[PBE0-D3(BJ)//ωB97X-D3(BJ)] dissociative ionization of gaseous TaF2(OH) to TaF2⁺ + OH + 2e⁻ by electron impact (remark: not checked against measurements): reaction threshold energy from thermochemistry at 0 K = 13.42 eV
[B2GP-PLYP-D3(BJ)//ωB97X-D3(BJ)] the gas-phase ion-pair formation e⁻ + SnMe2Br → SnMeBr⁺ + CH3⁻ + e⁻ (remark: not checked against measurements): reaction threshold energy from thermochemistry at 0 K = 9.74 eV
[ωB97M-V//ωB97X-D3(BJ)] YCl2(C2H4)⁻ formation by electron attachment to gas-phase YCl3(C2H4) with loss of a neutral chlorine atom (remark: not checked against measurements): reaction threshold energy from thermochemistry at 0 K = 3.02 eV
[r2SCAN-D4//ωB97X-D3(BJ)] dissociation of an isolated AlH(OSiH3) molecule into Al(OSiH3) and H⁻ upon capture of a free electron (remark: not checked against measurements): reaction threshold energy from thermochemistry at 0 K = 0.99 eV